Computed values

Within PBEsol, a coherent epitaxial Pt film on Ag(110) (remark: the same calculation in r2SCAN+rVV10 missed its lab check on wetting; two layers have merged into one denser, buckled layer) is found to have an energy per atom to add monolayer 2 from the unstrained bulk metal of -0.13 eV and an energy per atom to add monolayer 3 from the unstrained bulk metal of 0.24 eV.
outward diffusion of C at the Ru/Si-terminated CsCl-type RuSi(110) surface (1.4 C atoms/nm², from its most stable site up to 2.15 Å deep to that on the surface) was studied in BEEF-vdW on rescaled rev-vdW-DF2 geometries (remark: not checked against measurements), where its overall barrier (without zero-point energy) equals 0.21 eV.
rutile TiO2 with 1 Gd for Ti and 1 Ta for Ti in 8 formula units (lowest arrangement found, stress-free, space group Cm, the ideal rutile cell's axes a ≤ b) was studied in PBEsol (remark: the same calculation in r2SCAN+rVV10 missed its lab check; the cell is polar, so this may be a frozen ferroelectric's response; its symmetry isn't settled; undoped rutile TiO2 comes out much too soft), where its soft-mode frequency along a equals -11 cm-1, its soft-mode frequency along b equals -11 cm-1, its soft-mode frequency along c equals 81 cm-1, its soft-mode share of the ionic permittivity along a equals 0.19, its soft-mode share of the ionic permittivity along b equals 0.19 and its soft-mode share of the ionic permittivity along c equals 0.30.
Within rev-vdW-DF2, SiClI<sub>3</sub> adsorbed on the Si-terminated (10-11) surface of hexagonal MoSi<sub>2</sub> (remark: this method missed its lab check) is found to have an adsorption energy (negative if bound) of -0.72 eV and a formation energy (against HCl(g), SiH4(g), HI(g) and H2(g)) of -3.47 eV.
The band of the rock of CH3 bonded to N (mixed with the antisymmetric deformation of CH3 bonded to N; the highest in wavenumber of 3 such; one mode per cell) at the reacting site after the step O-H* + Mo(NtBu)2(NMe2)2 → O-Mo(NtBu)2(NMe2)* + HNMe2 on (101) surface of α-cristobalite SiO<sub>2</sub> with 4.9 Q³ silanols/nm² (1.6 nm² cell) was studied in r2SCAN+rVV10 (remark: not checked against measurements; the product may have lower forms), where its infrared intensity (per cell, field normal to the surface) equals 3.5 km/mol.
Within RPBE//rev-vdW-DF2, the reaction of adsorbed AlH(CH<sub>3</sub>)<sub>2</sub>Cl with adsorbed Cu to form adsorbed Al(CH<sub>3</sub>)<sub>2</sub>Cl and adsorbed CuH on the Al-terminated (001) surface of θ-phase CuAl<sub>2</sub> (remark: an adsorbate has partly split; the surface itself rearranges) is found to have an activation barrier from the separately adsorbed reactants of 0.47 eV.
the gas-phase reaction GeH2(AsH3) → GeH2 + AsH3 was studied in ωB97M-V//PBE0-D3(BJ) (remark: not checked against measurements), where its bond dissociation enthalpy at 298 K equals 61.5 kJ/mol, its Gibbs energy of reaction at 298 K and 1 bar equals 23 kJ/mol, its Gibbs energy of reaction at 500 K and 1 bar equals -3 kJ/mol and its Gibbs energy of reaction at 700 K and 1 bar equals -27 kJ/mol.
Within r2SCAN, an O atom (of a hydroxyl; neighbours Ga at 1.85 Å (which has 4 O), Zn at 2.01 Å (5 O); H at 0.966 Å; 0.97 Å from the defect) at interstitial H (charge +1; as a hydroxyl; nearest metals Ga at 2.5 Å, Zn at 2.6 Å, Ga at 2.8 Å, Ga at 3.4 Å and Zn at 3.5 Å) in a-Ga-Zn-O (cation ratio Ga:Zn = 5:1) (remark: not checked against measurements; a learned potential made the glass; includes a lasting rearrangement of the glass; without the cell's charged background, about 0.2 eV higher per unit of positive charge; with the core hole its sign may differ) is found to have an initial-state O 1s binding-energy shift (relative to its element's mean in the defect-free film) of 0.50 eV and an initial-state O 1s binding-energy shift (relative to the same atom without the defect) of 1.01 eV.
dissociation of adsorbed CHNH<sub>2</sub> into CNH<sub>2</sub>* and H* on Si-terminated Mo<sub>3</sub>Si(110) was studied in optB88-vdW//rev-vdW-DF2 (remark: the same calculation in rev-vdW-DF2 missed its lab check), where its activation barrier from the adsorbed reactant equals 1.06 eV.
Within rev-vdW-DF2 on r2SCAN+rVV10 geometries, one Zr adatom on unsupported graphene with a divacancy whose 4 edge carbons are replaced in alternation by N and O (remark: not checked against measurements; assumes that the spin changes freely; leaving the opening costs more) is found to have a barrier to pass through the sheet from its deepest site of 3.00 eV.
the gas-phase ion-pair formation e⁻ + CH2FCH2 → CH2F⁺ + CH2⁻ + e⁻ (parent molecule: 2-fluoroethyl radical) was studied in r2SCAN-D4//ωB97X-D3(BJ) (remark: not checked against measurements), where its thermochemical threshold energy at 0 K equals 12.79 eV.
MoCl<sub>5</sub>-adsorbed hydroxylated anatase TiO<sub>2</sub> (001) surface, 4.7 terminal OH groups/nm² (coverage 0.78 per nm², intact) was studied in HSE06-D3//r2SCAN+rVV10 (remark: not checked against measurements; the real surface's reconstruction is left out), where its adsorption energy (negative if bound) equals -1.54 eV.
Within vdW-DF2, SiH3(NEt2) adsorbed on Ru(0001), with a quarter layer of O in hcp hollows (2×2) (coverage 0.99 per nm², intact) (remark: not checked against measurements; at best metastable, as a reacted form is lower in r2SCAN+rVV10) is found to have an adsorption energy (negative if bound) of -1.02 eV.
interstitial H near the interface of pseudomorphic Al0.25Ga0.75N on GaN(0001) (2.7 Å into the GaN from interface 1, the Ga face, (0001), of GaN against Al0.25Ga0.75N, bonded to 1 N at charge +1, bonded to 3 Ga at charge -1) was studied in TASK (remark: one site in one model; its depth differs with its charge; the same calculation in HSE06 missed its lab check), where its transition level above valence band of GaN (+1/-1) equals 2.44 eV.
Within TASK, LiPt (P-6m2) (remark: not checked against measurements) is found to have a Fermi surface area summed over both spins of 31.5 Å⁻², a mean Fermi velocity of 10.7 ×10⁵ m/s and a density of states at the Fermi level of 0.261 states/(eV atom).
C out-diffusion at the Rh(100) surface (1.7 C atoms/nm², from its most stable site 2.15 to 4.3 Å deep to that up to 2.15 Å deep) was studied in r2SCAN+rVV10 + harmonic transition-state theory on rescaled rev-vdW-DF2 geometries and vibrations, where its log10 of the rate constant in s⁻¹ (200 °C) equals -5.7, its log10 of the rate constant in s⁻¹ (300 °C) equals -2.4 and its log10 of the rate constant in s⁻¹ (400 °C) equals -0.1.
the aqueous equilibrium C5H8O2 ⇌ C5H7O2⁻ + H⁺ (ligand, in any protonation state: acetylacetonate) was studied in PBE0-D3(BJ)/SMD//B3LYP-D4 with 12 explicit outer waters (remark: the method's mean absolute error on like measurements is 1.6 log units), where its pKa at 25 °C equals 6.7.
gaseous TeH(NCO) was studied in PBE0-D3(BJ), where its dipole moment equals 2.76 D, its HOMO energy equals -6.63 eV, its calculated HOMO-LUMO gap equals 4.38 eV, its zero-point energy equals 51.3 kJ/mol, its standard entropy at 298 K equals 314 J/(mol K) and its harmonic wavenumber of the strongest infrared band equals 2345 cm-1.
the gas-phase dissociation Mn(iPr-amd) → Mn + iPr-amd (iPr-amd: N,N'-diisopropylacetamidinato) was studied in PBE0-D3(BJ)//ωB97X-D3(BJ) (remark: not checked against measurements), where its bond dissociation energy at 0 K equals 2.92 eV.
A surface O atom (bonded to Ir, and to C and Mo of the adsorbate; 0.9 Å above the adsorbate-free surface's top heavy atom) beside intact adsorbed Mo(CO)6 on p(2×2)-O/Ir(111) (0.25 ML, fcc hollow) (coverage 0.98 per nm²) was studied in r2SCAN on r2SCAN+rVV10 geometries (remark: partly dissociated, with a bond stretched by over 18%; at best metastable, as a reacted form is lower; a bond of the surface opens), where its Bader charge of O (ground state) equals -1.16 e and its Bader charge of O (with the core hole, counting its charge) equals -0.76 e.
Within harmonic transition-state theory on RPBE//rev-vdW-DF2, SiH<sub>2</sub>OCH<sub>3</sub>* dissociation to CH<sub>3</sub>O* + SiH<sub>2</sub>* on TaSi<sub>2</sub>(10-12)-Si is found to have a log10 of the backward rate constant in s⁻¹ (300 °C, per site at unit coverages) of 9.0.
perovskite SrTiO3 with 1 Zr for Ti in 4 formula units ((001) film at 0% biaxial strain, space group P1, pseudocubic axes a ≤ b) was studied in r2SCAN+rVV10 (remark: not checked against measurements; for one orientation of the dopants), where its lattice constant a equals 3.953 Å, its lattice constant b equals 3.953 Å, its lattice constant c equals 3.978 Å, its volume per formula unit equals 62.15 Å³, its mean bond angle at the anions that join octahedra equals 166.9 degrees and its largest deviation of a cell angle from 90° equals 0.1 degrees.
the aqueous conversion of [Zn(C3H4N2)(OH)(H2O)3]⁺ (trigonal bipyramidal, singlet, ligand bound by 1 ring N, protonated at ring N) to [Zn(C3H4N2)(OH)(H2O)2]⁺ (tetrahedral, singlet, ligand bound by 1 ring N, protonated at ring N) (balanced by liquid water; ligand, in any protonation state: imidazole) was studied in PBE0-D3(BJ)/SMD//B3LYP-D4 with no outer waters (remark: not checked against measurements), where its standard Gibbs energy change at 25 °C equals -7.1 kJ/mol.
BuSH adsorbed on bare β-Mo2N(001) (coverage 0.69 per nm², intact) was studied in vdW-DF2 (remark: the same calculation in r2SCAN+rVV10 missed its lab check; the surface is metastable, as it has a lower form; at best metastable, as a reacted form is lower in r2SCAN+rVV10), where its adsorption energy (negative if bound) equals -1.16 eV.